Calculated properties

According to harmonic free energies on RPBE//rev-vdW-DF2, a layer of atomically adsorbed nitrogen on the (131) face of C54 TiSi<sub>2</sub> terminated by Si and Ti (indexed with a < b < c) (slab cell with a surface area of 1.11 nm²) (remark: not checked against measurements; rough, and ignores reactions) has an equilibrium coverage (200 °C, under 10 Pa of N2) of 3.6 per nm², an equilibrium coverage (300 °C, under 10 Pa of N2) of 3.6 per nm² and an equilibrium coverage (400 °C, under 10 Pa of N2) of 3.6 per nm².